Simulation summary

Formula	Symmetry	System	Method	Remark	Result
Lu2Ni2In	-	(100) film, ≈7 Å thick, Lu → Y substitution at the outermost Lu sites	GGA-PBEsol	-	nearest-neighbor distance averaged over all atoms 2.583 Å; vertical height h between the lowest and highest atoms 6.039 Å; nearest-neighbor distance between a substituted site and the rest of the film 2.659 Å
LaIrZn	Pnma	(010) surface, 8.3 Å film	HSE03	-	mean density of states in a window of roughly ±0.2 eV centred on E_F 0.342 states/eV per atom
tetragonal SrLaIr4Ge4	P4/mmm	As substituting for Ge (As_Ge) (site 1 of 2), sublattice concentration 1/16	HSE12s	-	mean density of states in a window of roughly ±0.4 eV centred on E_F 0.298 states/eV per atom
Ba3In2P4	C2/m	-	HSE	-	cell volume per atom 29.9 Å³/atom
hexagonal BaCu2Si	P63/mmc	-	MGGAC	-	mean density of states in a window of roughly ±0.2 eV centred on E_F 0.376 states/eV per atom
tetragonal V2Pd3	I4/mmm	(110) surface, 5.7 Å thick film	r²SCAN	-	surface energy γ 2.17 J/m²
cubic ZrBi	P213	-	LDA	doubtful: it includes the strain energy of another functional's geometry	ΔH_f -0.47 eV per atom
rhombohedral Mn2ZnC	R-3m	(11-20) surface, 4.2 Å thick film	GGA-PBEsol	-	net magnetic moment μ 1.21 Bohr magnetons per atom
BaCa	P4/nmm	-	LDA	-	calculated bandgap 0.00 eV
trigonal Ta2MoCo9	P-3m1	-	HSE	doubtful: it includes the strain energy of another functional's geometry	ΔH_f 0.36 eV per atom
CaZnSbH	R-3m	-	GGA-PBEsol	-	ΔH_f -0.54 eV per atom
monoclinic Pt7Ni5	P2/m	neutral Pt vacancy defect (v_Pt) (next to 7 Ni and 5 Pt), 24-site supercell	r²SCAN	-	mean density of states in a window of roughly ±0.4 eV centred on E_F 0.981 states/eV per atom; electron spin polarization in an energy window around E_F -44.24 %; cell spin magnetic moment 13.05 μ_B; max. atomic spin moment m_s 1.028 μ_B
orthorhombic Sc2InAl3N6	Pmm2	Cd substituting for Al (Cd_Al) (site 3 of 3), sublattice concentration 1/12	PET-OMat-S+D3(BJ) (machine-learned potential)	-	energy of substitution 5.38 eV
SrIn5	F-43m	neutral Sr-on-In antisite (6-fold site), 24-atom cell	r²SCAN	-	mean radial displacement of the defect's first coordination shell (positive outward) 0.173 Å; maximum atomic displacement in the host lattice 0.538 Å
tetragonal ZrV4Ru5	P4/mmm	(110) surface, 8.4 Å thick film	r²SCAN	-	nearest-neighbor distance averaged over all atoms 2.498 Å; slab thickness between the outermost nuclei 6.763 Å; shortest nearest-neighbor distance 2.384 Å
tetragonal Ir4RhAl5	P4/mmm	-	GGA-PBEsol	without LO-TO splitting	ω_max(Γ) 440 cm⁻¹